| compound | space group | system | theory | remark | result |
|---|---|---|---|---|---|
| NbWMoS₆ | Cm | - | PET-OMat-S (machine-learned potential) | doubtful: it includes the strain energy of another functional's geometry | formation energy -0.9 eV per atom |
| face-centered cubic elemental ruthenium | - | (001) slab, t_film = 15.2 Å | LDA | - | density of states within about 0.2 eV of the Fermi level 1.364 states/eV per atom |
| CdZn₂O₃ | Imm2 | (010) slab, t_film = 20.4 Å | revPBE | doubtful: it includes the strain energy of another functional's geometry | surface energy 0.7 J/m² |
| HfZrO4 | - | (001) film, about 8 Å thick ({101} on the underlying tetragonal axes), with Se for the outermost O | LDA | - | electron affinity 5.2 eV |
| ordered W₀.₅Mo₀.₅O₃ | Pmn2₁ | - | r2SCAN+rVV10 | - | volume 12 Å³ per atom |
| GeSb₂STe₃ | R3m | - | rev-vdW-DF2 | - | calculated band gap 0.3 eV |
| YSc₃Al₂N₆ | P3m1 | neutral vacant yttrium site (Vac_{Y}), 48-site supercell | r2SCAN | doubtful: the moment doesn't fit the electron count, so bands are partly filled on this k-mesh | calculated widest gap near the Fermi level 0.896 eV; calculated gap between filled and empty levels 0.000 eV |
| GeBi₂Sb₂Te₇ | P3m1 | substitutional arsenic on the tellurium site (As_{Te}) (site 5 of 7), 1/21 substitution | rev-vdW-DF2 | doubtful | substitution energy 0.9 eV |